compound & symmetry & case & method & remark & result \\
\hline
Au$_2$LiSb & P4/mmm, no. 123 & - & DFT (r2SCAN) & - & density of states within about 0.2 eV of the Fermi energy 0.364 states/eV per atom; average v$_F$ 7.449 10⁵ m/s \\
Fe$_5$Pb & P-3m1, no. 164 & - & DFT (LDA) & - & density of states within about 0.2 eV of the Fermi energy 0.764 states/eV per atom; spin polarization near E$_F$ -23.05 %; highest spin moment of any atom 2.457 μ_B \\
Mg3Pd4Al & I4/mmm & - & WC & - & density of states within about 0.2 eV of the Fermi energy 0.394 states/eV per atom \\
Pt4Ag3Sn & I4/mmm & - & r²SCAN+rVV10 & doubtful: the k-mesh, or the interpolation on it, may be too coarse & density of states within about 0.2 eV of the Fermi energy 0.325 states/eV per atom \\
Mo$_2$W$_3$Ni & Amm2, no. 38 & P = 8 GPa & DFT (r2SCAN) & - & density of states within about 0.2 eV of the Fermi energy 1.117 states/eV per atom \\
Cr$_5$Ir & P4/mmm, no. 123 & -3% (100) biaxial strain & DFT-PBEsol & - & density of states within about 0.2 eV of the Fermi energy 1.065 states/eV per atom; highest spin moment of any atom 0.001 μ_B; elastic strain energy 37.62 meV atom⁻¹; mean biaxial stress (tension positive) -17.07 GPa \\
Rh$_7$Zn & Fm-3m, no. 225 & - & DFT-PBEsol & - & density of states within about 0.2 eV of the Fermi energy 1.176 states/eV per atom; Voigt–Reuss–Hill shear modulus 139.6 GPa; aggregate Young's modulus Y (VRH) 357.4 GPa; single-crystal elastic constant C11 398.0 GPa; single-crystal elastic constant C12 207.6 GPa; single-crystal elastic constant C44 180.4 GPa \\
Sc$_3$Ni$_2$Ag & P4/mmm, no. 123 & - & DFT (LDA) & - & density of states within about 0.2 eV of the Fermi energy 0.753 states/eV per atom \\
Y2Ni4AlSi3 & P-4m2 & - & DFT (LDA) & - & density of states within about 0.2 eV of the Fermi energy 0.543 states/eV per atom \\
ZnPd$_2$In & Fm-3m, no. 225 & - & DFT (LDA) & - & density of states within about 0.2 eV of the Fermi energy 0.358 states/eV per atom; average v$_F$ 9.788 10⁵ m/s \\
V$_3$Te$_2$Se$_4$ & Cm, no. 8 & uniaxial strain ε = -1% along [010] & TASK & - & density of states within about 0.2 eV of the Fermi energy 0.460 states/eV per atom \\
V3Al & Pm-3n & - & hybrid DFT (HSE06) & - & density of states within about 0.2 eV of the Fermi energy 1.276 states/eV per atom \\
CoNi$_3$Al$_2$ & P4mm, no. 99 & - & LDA (VWN) & - & density of states within about 0.2 eV of the Fermi energy 1.015 states/eV per atom; spin polarization near E$_F$ -27.11 %; highest spin moment of any atom 0.363 μ_B \\
BaPd2As2 & P4/mmm & at 3 GPa & DFT (LDA) & - & density of states within about 0.2 eV of the Fermi energy 0.495 states/eV per atom \\
VNb$_2$TiN$_4$ & P3m1, no. 156 & - & TM & doubtful: the average over energy may be far from the value at the Fermi level itself, and can even change the other way & density of states within about 0.2 eV of the Fermi energy 0.494 states/eV per atom \\
Cd$_3$SnSe$_2$Te$_2$ & R3m, no. 160 & - & DFT-PBEsol & - & density of states within about 0.2 eV of the Fermi energy 0.170 states/eV per atom \\